DFT results

r²SCAN run on ZrCo6Ga6 in #71 finished: plasma energy ħω_p = 1.26 eV, root-mean-square Fermi velocity = 1.94 ×10⁵ m/s, product of resistivity and mean free path = 66.0 ×10⁻¹⁶ Ω m², lowest plasma frequency ωp = 0.92 eV, largest principal value of ωp = 1.64 eV, product of resistivity and electron mean free path along the most favourable axis = 39.7 ×10⁻¹⁶ Ω m²